First-principles data

DFT (LDA) predicts that In$_2$AlSbAs$_2$ in No. 119 has an average volume per atom of 27.6 Å3/atom.

DFT-PBEsol predicts that ordered GeS$_{0.5}$Te$_{0.5}$ in No. 8 (+2% biaxial strain in the (001) plane) has an average volume per atom of 23.2 Å3/atom.